At the mBJ level, tetragonal barium cadmium oxide (BaCdO₂) (No. 129) (remark: doubtful) shows a harmonic average of the effective mass of holes over crystal directions of 1.299 m_e. According to r2SCAN+D3(BJ), monoclinic CdClI (No. 11) (+1.2% uniaxial strain along [001]) has a harmonic average of the effective mass of holes over crystal directions of 0.714 m_e, an energy relative to the unstrained structure of 0.459 meV/atom and a uniaxial stress (+ tensile, − compressive) of 0.458 GPa. At the WC level, Mg3TeSe2 (Immm) (-2% biaxial strain in the (010) plane) shows a harmonic average of the effective mass of holes over crystal directions of 0.425 m_e, an energy relative to the unstrained structure of 8.243 meV/atom and an average in-plane stress (σxx + σyy)/2 (tensile > 0) of -3.086 GPa. According to PBEsol+U, hexagonal magnesium cadmium zinc selenide (MgCdZnSe₃) (No. 186) (at 6 GPa) has a harmonic average of the effective mass of holes over crystal directions of 0.373 m_e. At the PBEsol level, trigonal Pb₅ZnS₃Te₃ (No. 156) (remark: doubtful: the gap is so narrow that the bands may be inverted) shows a harmonic average of the effective mass of holes over crystal directions of 0.372 m_e. According to LAK, cubic barium lutetium oxide (BaLu₂O₄) (No. 227) has a harmonic average of the effective mass of holes over crystal directions of 1.424 m_e. At the r2SCAN level, orthorhombic Cs₃Na₆SbAs₂O₁₂ (No. 23) (+4.5% shear strain between [010] and [001]) (remark: doubtful) shows a harmonic average of the effective mass of holes over crystal directions of 2.337 m_e. According to AM05, rhombohedral ordered Zr₀.₅Ti₀.₅PdSi (No. 160) (+0.8% biaxial strain in the (11-20) plane) has a harmonic average of the effective mass of holes over crystal directions of 0.754 m_e. At the PBEsol level, trigonal CsGeSbI₆ (No. 163) shows a harmonic average of the effective mass of holes over crystal directions of 3.909 m_e and an energy difference ΔE with respect to the P312 ordered configuration of 0.008 meV/atom. According to TASK, orthorhombic ordered Mg₀.₂Cd₀.₂Zn₀.₆Se (No. 44) has a harmonic average of the effective mass of holes over crystal directions of 0.469 m_e. According to r2SCAN, rhombohedral Al₄B₃P₃As₄ (No. 160) (+0.75% uniaxial strain along [0001]) has a harmonic average of the effective mass of holes over crystal directions of 0.296 m_e, an energy relative to the unstrained structure of 0.706 meV/atom and a uniaxial stress (+ tensile, − compressive) of 1.688 GPa. According to LDA, CuSbS2 (R3m) has a harmonic average of the effective mass of holes over crystal directions of 0.250 m_e. At the r2SCAN+rVV10 level, monoclinic ZnHg₂S₂Se (No. 5) shows a harmonic average of the effective mass of holes over crystal directions of 0.778 m_e. According to vdW-DF2, monoclinic ordered W₀.₅Mo₀.₅S₀.₅Se₁.₅ (No. 11) (at 1 GPa) has a harmonic average of the effective mass of holes over crystal directions of 0.974 m_e. At the vdW-DF-C09 level, monoclinic rubidium niobium chloride (RbNbCl₆) (No. 12) (on the lattice of RbVCl6) (remark: doubtful) shows a harmonic average of the effective mass of holes over crystal directions of 0.984 m_e. At the r2SCAN+D3(BJ) level, monoclinic Se₃Te₂ (No. 9) shows a harmonic average of the effective mass of holes over crystal directions of 0.850 m_e. At the MS1 level, monoclinic scandium gallium nitride (Sc₅GaN₆) (No. 12) (+3% biaxial strain in the (001) plane, other dimensions held) shows a harmonic average of the effective mass of holes over crystal directions of 0.427 m_e. At the r2SCAN level, KNaBeGeI6 (R3) shows a harmonic average of the effective mass of holes over crystal directions of 2.197 m_e. At the PBEsol level, Li7TaO6 (R3) (+3% shear strain between [11-20] and [1-100]) shows a harmonic average of the effective mass of holes over crystal directions of 1.152 m_e, an energy relative to the unstrained structure of 1.294 meV/atom and a τ of 1.516 GPa. At the r2SCAN+D3(BJ)-ATM level, orthorhombic C₃H₂₀N₄O₁₀ (No. 42) (at 2 GPa) (remark: doubtful) shows a harmonic average of the effective mass of holes over crystal directions of 5.433 m_e. According to rVV10, monoclinic C₅H₈S₃ (No. 15) has a harmonic average of the effective mass of holes over crystal directions of 2.614 m_e, a Hill-averaged shear modulus GH of 4.22 GPa, a VRH Young's modulus of 11.30 GPa and a Poisson's ratio (Voigt–Reuss–Hill average) of 0.340. At the r2SCAN level, Rb5AuO2Se (P4/mmm) (remark: doubtful) shows a harmonic average of the effective mass of holes over crystal directions of 2.189 m_e. At the PBEsol level, monoclinic Cd₆S₂Se₃Te (No. 6) (+1.6% uniaxial strain along [001]) (remark: doubtful: the gap is so narrow that the bands may be inverted) shows a harmonic average of the effective mass of holes over crystal directions of 0.150 m_e. At the r2SCAN level, monoclinic BaTiO₃ (barium titanate) (No. 11) shows a harmonic average of the effective mass of holes over crystal directions of 1.780 m_e. At the r2SCAN+rVV10 level, trigonal MgS (magnesium sulfide) (No. 156) shows a harmonic average of the effective mass of holes over crystal directions of 0.904 m_e. At the PBEsol level, orthorhombic Bi₂WO₆ (bismuth tungstate) (No. 41) (-1% biaxial strain in the (100) plane) shows a harmonic average of the effective mass of holes over crystal directions of 4.579 m_e, an energy relative to the unstrained structure of 1.129 meV/atom and an average in-plane stress (σxx + σyy)/2 (tensile > 0) of -1.364 GPa. At the WC level, monoclinic Si (silicon) (No. 12) (+1.2% biaxial strain in the (010) plane) shows a harmonic average of the effective mass of holes over crystal directions of 0.245 m_e. When unstrained Si (Fd-3m) is measured, the hole mass is 0.55 m_e. At the TASK level, rhombohedral lead magnesium selenide (Pb₃MgSe₄) (No. 166) (+1.5% uniaxial strain along [1-100]) shows a harmonic average of the effective mass of holes over crystal directions of 0.207 m_e. According to r2SCAN+D3(BJ), triclinic C₄H₅NO₄S (No. 2) (-1% biaxial strain in the (100) plane) (remark: doubtful) has a harmonic average of the effective mass of holes over crystal directions of 6.785 m_e. At the r2SCAN level, rhombohedral HgGa₄As₄S (No. 160) (-2.4% biaxial strain in the (10-10) plane) shows a harmonic average of the effective mass of holes over crystal directions of 0.137 m_e, an energy relative to the unstrained structure of 13.06 meV/atom and an average in-plane stress (σxx + σyy)/2 (tensile > 0) of -3.734 GPa. According to PBEsol, rhombohedral NaBrI₆ (No. 166) has a harmonic average of the effective mass of holes over crystal directions of 1.628 m_e, a Hill-averaged shear modulus GH of 5.43 GPa, a VRH Young's modulus of 14.40 GPa, an elastic stiffness constant C11 of 20.30 GPa and an elastic stiffness constant C12 of 7.30 GPa. According to r2SCAN, Zn2OCl2 (Fddd) (+1% uniaxial strain along [001]) (remark: doubtful) has a harmonic average of the effective mass of holes over crystal directions of 1.276 m_e.